1. skutterudite Sn3Ir2Te3: r²SCAN+rVV10 enthalpy of formation -0.45 eV/atom
2. HfBeC in P-6m2: DFT-r2SCAN enthalpy of formation -0.65 eV/atom
3. LiTi2N3 in P-3m1: r²SCAN+D4 enthalpy of formation -1.67 eV/atom
4. Ag5HgSbO6 in P-31c: r²SCAN+rVV10 enthalpy of formation -0.63 eV/atom
5. BeAlB in F-43m: r²SCAN+rVV10 enthalpy of formation -0.09 eV/atom
6. Ti3AuN in Pm-3m: r²SCAN+rVV10 enthalpy of formation -1.17 eV/atom
7. NaZr2NbN4 in Cmmm: DFT-HSE06 enthalpy of formation -1.36 eV/atom
8. CaLu2PbPo2 in P-3m1: DFT-PBEsol enthalpy of formation -0.89 eV/atom